We ran HSE06 on Hᵢ–Mg_Al in AlN (aluminum nitride) (in its lowest form at each charge) (remark: not checked against measurements) and found that its Ω_rel at q = 0 is 6.7 Å3, its strain derivative of the formation energy in charge state 0 under tensile biaxial strain in the (001) plane is -130 meV/%, its strain sensitivity of the defect formation energy under [100] uniaxial tensile stress, signed minimum over orientations (q = 0) is -69 meV/% and its strain derivative of the defect formation energy for uniaxial stress along [100] (tensile strain positive), charge state 0, maximum over defect orientations is -35 meV/%.